First-principles data

[r²SCAN] FeNi3Pd12 [P4/mmm]: first-neighbor distance r(Ni–Pd) = 2.70 Å, shortest Pd–Pd bond length = 2.70 Å, first-neighbor distance r(Fe–Pd) = 2.71 Å
[r²SCAN] MgTa2Co2 [P4/mbm]: first-neighbor distance r(Ta–Co) = 2.55 Å, first-neighbor distance r(Mg–Co) = 2.78 Å
[r²SCAN] Zr2Si2TeS [P4mm]: shortest Si–Si bond length = 2.54 Å, first-neighbor distance r(Zr–S) = 2.68 Å, first-neighbor distance r(Zr–Si) = 2.79 Å, first-neighbor distance r(Zr–Te) = 2.92 Å
[r2SCAN+rVV10] RaLa2ZnS5 [I4/mcm]: first-neighbor distance r(Zn–S) = 2.30 Å, first-neighbor distance r(La–S) = 2.83 Å, first-neighbor distance r(Ra–S) = 3.43 Å
[r²SCAN] La2Ru3 [Fdd2]: shortest Ru–Ru bond length = 2.44 Å, first-neighbor distance r(La–Ru) = 2.84 Å
[r²SCAN] Fr2NaYF6 [Fm-3m]: first-neighbor distance r(Y–F) = 2.18 Å, first-neighbor distance r(Na–F) = 2.39 Å, first-neighbor distance r(Fr–F) = 3.23 Å
[r2SCAN+rVV10] LaSe3 [Cmcm]: shortest Se–Se bond length = 2.84 Å, first-neighbor distance r(La–Se) = 2.98 Å
[r2SCAN+rVV10] Eu4Bi2O [I4/mmm]: first-neighbor distance r(Eu–O) = 2.44 Å, first-neighbor distance r(Eu–Bi) = 3.33 Å